Computed values

Formula, Symmetry, System, Theory, Remark, Result
intermetallic V₄CrFe₃, "P4/mmm, tetragonal", "neutral vacancy on the chromium sublattice (v_{Cr}), 32-atom cell", PBEsol, doubtful, net spin moment of the cell 5.319 μB
TaNbVW9, Imm2, -, HSE06, -, density of states within about 0.4 eV of the Fermi level 0.342 states/eV per atom
Ta4NbC4, I4/m, "(001) surface, 8.9 Å film", r2SCAN+SOC, -, work function 3.70 eV
TlSe-type InGaTe2, I4/mcm, "(100) surface, 4.1 Å film", HSE06, -, ionization potential 5.43 eV
MgSi2O5, Cmcm, "(001) surface, 9.6 Å film", PBEsol, -, ionization potential 7.38 eV
L12 NbRu3, Pm-3m, "V substituting for Nb, 1 in 8", HSE06, -, substitution energy 0.41 eV
half-Heusler TiIrAs, "F4̄3m, cubic", -, r2SCAN-L, -, volume 17.4 Å³ per atom
ordered Hf₀.₂Ti₀.₈C, "C2/m, monoclinic", "neutral vacancy on the titanium sublattice (VTi) (site 2 of 2), 30-atom cell, from the pure elements", PBEsol, -, formation energy 9.24 eV
cobalt silicide Co₃Si, "Cmcm, orthorhombic", "(010) surface, 3.7 Å film", BEEF-vdW, -, density of states within about 0.2 eV of the Fermi level 1.355 states/eV per atom; spin polarisation near the Fermi level -60.48 %; largest spin moment on one atom 1.830 μB
ordered In₀.₈Ga₀.₂N, "Imm2, orthorhombic", "(100) surface, 5.2 Å film", r2SCAN, -, surface energy 1.60 J/m²
LaAgSeTe, "R3̄m, rhombohedral", -, HISS, -, calculated smallest direct gap 2.633 eV; hole mass (harmonic mean over directions) 0.671 m_e
CaFePN, P4/nmm, -, PBEsol+DMFT, -, largest lasting moment of a d shell in the paramagnet 0.158 μB; largest instantaneous moment of a d shell 1.619 μB
tantalum gallium silicide Ta₅Ga₂Si, "Fmmm, orthorhombic", -, r2SCAN, -, density of states within about 0.4 eV of the Fermi level 0.385 states/eV per atom
intermetallic CoAg, "R3̄m, rhombohedral", "cobalt-site ruthenium (RuCo), 1 in 16", PBEsol, -, lattice constant a 2.673 Å; lattice constant c 13.41 Å; mean distance from the doped site to its 12 nearest neighbours 2.722 Å; change in volume per atom 0.784 %
β-lead(II) oxide, -, "lead-site sodium (NaPb), 1 in 16", DD-RSH-CAM, doubtful, net spin moment of the cell 1 μB
scandium indium selenide Sc₃In₂Se₆, "C2/m, monoclinic", "(010) surface, 5.8 Å film", HSE06, -, density of states within about 0.2 eV of the Fermi level 0.671 states/eV per atom